Calculated properties

OH-terminated amorphous SiO₂ (4.1 OH nm⁻²), reaction O-H* + Ru(cymene)(chd) → O-Ru(chd)(cymene·H)* (Ru(cymene)(chd) = (1,3-cyclohexadiene)(p-cymene)ruthenium) at a full inhibitor layer of (dimethylamino)trimethylsilane (bound by SiMe3(NMe2) + H* → SiC3H9* + C2H7N; 2.8 per nm²), less one molecule per cell,, 1.45 nm² slab cell, gas phase at 10 Pa / transition-state theory on r2SCAN+rVV10 (remark: not checked against measurements; one patch of a glass that a learned potential made; the product can fall back, so it assumes a further step that takes 1 s; the slab has a lower form; with estimated vibrations) / common logarithm of the net per-site reaction rate in s⁻¹ at 150 °C, competition from other reactions ignored: -22.0 / common logarithm of the net per-site reaction rate in s⁻¹ at 250 °C, competition from other reactions ignored: -20.9 / common logarithm of the net per-site reaction rate in s⁻¹ at 350 °C, competition from other reactions ignored: -20.2
Ru(0001) (clean surface), reaction [C5H9O2]* + HfCp(NMe2)3 → NMe2* + [C5H9O2]Hf(C5H5)(NMe2)2* (HfCp(NMe2)3 = (cyclopentadienyl)tris(dimethylamido)hafnium) at a full inhibitor layer of pivalic acid (bound by tBuCOOH → C5H9O2* + ½ H2; 3.8 per nm²), 1.57 nm² slab cell, gas phase at 10 Pa / transition-state theory on optB88-vdW//r2SCAN+rVV10 (remark: not checked against measurements; from a constrained structure, not a true saddle; its electronic state is in doubt; the final products' energy is unknown; with estimated vibrations) / common logarithm of the net per-site reaction rate in s⁻¹ at 150 °C, competition from other reactions ignored: -50.1 / common logarithm of the net per-site reaction rate in s⁻¹ at 250 °C, competition from other reactions ignored: -41.9 / common logarithm of the net per-site reaction rate in s⁻¹ at 350 °C, competition from other reactions ignored: -36.3
OH-terminated amorphous Al₂O₃ (7.2 groups/nm²) bearing Ru(dmbd)(CO)₂* formed from Ru(dmbd)(CO)₃ by CO elimination, reaction Ru(dmbd)(CO)2* + H2 → RuH(CO)2(dmbd·H)*, 1.11 nm² slab cell, gas phase at 10 Pa / transition-state theory on r2SCAN+rVV10 (remark: not checked against measurements; a higher saddle may lie on the way; an unconfirmed saddle; from a constrained structure, not a true saddle; one patch of a glass that a learned potential made; the product can fall back, so it assumes a further step that takes 1 s; the slab has a lower form) / common logarithm of the net per-site reaction rate in s⁻¹ at 150 °C, competition from other reactions ignored: -10.8 / common logarithm of the net per-site reaction rate in s⁻¹ at 250 °C, competition from other reactions ignored: -10.7 / common logarithm of the net per-site reaction rate in s⁻¹ at 350 °C, competition from other reactions ignored: -10.5 / common logarithm of the net per-site reaction rate in s⁻¹ at 450 °C, competition from other reactions ignored: -10.4
a-Si₃N₄ surface bearing 4.3 NH₂ groups and 4.3 NH groups per nm², reaction N-H* + Ru(PhEt)(Et-chd) → N-Ru(Et-chd)(PhEt·H)* (Ru(PhEt)(Et-chd) = (1-ethyl-1,4-cyclohexadiene)(ethylbenzene)ruthenium) at a full inhibitor layer of acetic acid (bound by AcOH + NH2* → C2H3O2* + NH3; 4.3 per nm²), 1.16 nm² slab cell, gas phase at 10 Pa / transition-state theory on r2SCAN+rVV10 (remark: not checked against measurements; crowded by its periodic images; its edge-sharing tetrahedra may be unusually reactive; one patch of a glass that a learned potential made; the product can fall back, so it assumes a further step that takes 1 s; the slab has a lower form; with estimated vibrations) / common logarithm of the net per-site reaction rate in s⁻¹ at 150 °C, competition from other reactions ignored: -38.0 / common logarithm of the net per-site reaction rate in s⁻¹ at 250 °C, competition from other reactions ignored: -33.7 / common logarithm of the net per-site reaction rate in s⁻¹ at 350 °C, competition from other reactions ignored: -30.8
bare a-HfO₂, reaction MoCl5 → MoCl4* + Cl* at a full inhibitor layer of aniline (bound by aniline → C6H6N* + H*; 1.7 per nm²), less one molecule per cell,, 1.19 nm² slab cell, gas phase at 10 Pa / transition-state theory on HSE06-D3(BJ)//r2SCAN+rVV10 (remark: not checked against measurements; one patch of a glass that a learned potential made; the product can fall back, so it assumes a further step that takes 1 s; the reference layer relaxed to a lower form; with estimated vibrations) / common logarithm of the net per-site reaction rate in s⁻¹ at 250 °C, competition from other reactions ignored: -1.4 / common logarithm of the net per-site reaction rate in s⁻¹ at 400 °C, competition from other reactions ignored: -1.1 / common logarithm of the net per-site reaction rate in s⁻¹ at 550 °C, competition from other reactions ignored: -0.9